First-principles data

r²SCAN with spin–orbit coupling run on Cs2PoF6 in P-3m1, No. 164 finished: valence spin splitting = 0.00 meV, valence spin splitting coefficient α = 0.00 eV Å, conduction spin splitting = 0.00 meV, conduction spin splitting coefficient α = 0.00 eV Å
r²SCAN run on AgPdP2O7 in C2, No. 5 finished: electron density of states mass = 8.5 m_e, effective density of conduction states at 300 K = 6.3e+20 per cm³, distance to the next conduction band of its spin = 1.00 eV, hole mass = 2.2 m_e, hole density of states mass = 5.3 m_e, effective density of valence states at 300 K = 3e+20 per cm³